| compound | symmetry | method | result |
|---|---|---|---|
| FeMg₂O₄ | Fd-3m | hybrid DFT (HSE06) | computed bandgap E_g for a single spin orientation 4.75 eV |
| O₅STc | C2/c | DFT (r2SCAN) | energy above the convex hull 0.0 meV/atom; energy of cohesion 4.79 eV/atom; density ρ 4.06 g/cm^3 |
| CaMn₂O₆Pu | Cm | r²SCAN+U | computed full band gap of the gapped spin channel 4.07 eV |
| Ir₉PtV₂ | P4/mmm | DFT (r2SCAN) | unscreened plasma energy of the conduction electrons 5.17 eV; minimum principal-axis bare plasma energy ħω_p,min 3.85 eV; −ε_1/ε_2 at 633 nm 0.34; percentage of solar radiation absorbed by an opaque slab 26 %; luminous transmittance of a 10 nm thick film 8 %; width of the hyperbolic region 0.00 eV |
| MgPdSn | F-43m | DFT (r2SCAN) | real part of the dielectric function at 633 nm -12; imaginary part of the relative permittivity at 633 nm 2.8 |
| herzenbergite (stannous sulfide) | - | r²SCAN+rVV10 | valence-band density-of-states effective mass 1.1 mₑ; valence-band effective DOS at room temperature 3e+19 cm^-3; splitting of the top two valence bands 0.00 eV |
| Fe₂In₃Zr₃ | P-62m | DFT (r2SCAN) | interband contribution to ε_2 at 0.5 eV 63; interband contribution to ε_2 at 0.75 eV 42; interband contribution to ε_2 at 1 eV 29; interband contribution to ε_2 at 1.25 eV 32; interband contribution to ε_2 at 1.5 eV 28; interband contribution to ε_2 at 2 eV 19 |
| AuCa₂FeN | P4/mmm | DFT (r2SCAN) | interband contribution to ε_2 at 3 eV 6.8; interband contribution to ε_2 at 5 eV 5.3 |
| Sr2GaAlTe5 | Cmc21 | r²SCAN+rVV10 | modulus of the aluminum nuclear quadrupole coupling e²Qq/h 1.95 MHz; highest Al NQR frequency 0.539 MHz |
| Br₆InRb₂Tl₃ | C2/m | r²SCAN+rVV10 | ΔE_f -1.2 eV/atom |
| ordered Mg₀.₅Zn₀.₅Te | Pnma | r²SCAN+rVV10 | average partial charge on magnesium by Bader partitioning 1.60 e; average partial charge on zinc by Bader partitioning 0.65 e; average partial charge on tellurium by Bader partitioning -1.12 e |
| C16H12N2O4S | P-1 | r²SCAN+rVV10 | number of electrons in occupied 2p states per N atom 3.5; mean energy of the filled nitrogen 2p states measured from the valence band edge -6.51 eV; number of electrons in occupied 3p states per S atom 3.7; mean energy of the filled sulfur 3p states measured from the valence band edge -3.35 eV |